Computed values

We ran HSE06 on interstitial S diffusion in α-quartz GeO2 (space group P3_121) (path: the lowest for long-range travel along one line, charge 0) (remark: a rival form or path lies close; not checked against measurements) and found that its migration volume ΔVm = ∂Em/∂P is -12.5 Å^3, its strain derivative of the migration barrier for biaxial strain in the (001) plane (tensile positive) is 79 meV/%, its lowest (signed) strain coefficient of the migration energy among orientations, under uniaxial tension along [100] is 28 meV/% and its largest (most positive) strain coefficient of the migration energy among orientations, under uniaxial tension along [100] is 30 meV/%.